## Pb7Se4Te3 (space group Cm), I substituting for Se (site 2 of 4), 1 in 12
HSE06 hybrid DFT results
calculated widest gap near the Fermi level: 0.798 eV
calculated gap between filled and empty levels: 0.000 eV

## Pt5Zn (space group P4/mmm)
vdW-DF-cx results
density of states within about 0.2 eV of the Fermi level: 1.272 states/eV per atom

## RbTaP2O8 (space group C2/m), neutral P vacancy, 36-atom supercell
r2SCAN meta-GGA results
net spin moment of the cell: 3 μB
largest spin moment on one atom: 0.655 μB

## Y4Co4InGa (space group C2)
vdW-DF-cx results
magnetic moment: 0.12 μB/atom